DFT results

YInAlGaO6 [R3] by DFT-LDA (remark: doubtful: it includes the strain energy of another functional's geometry) -> mixing enthalpy with respect to R3 In2AlGaO6 and R3 Y2AlGaO6 19.31 meV per atom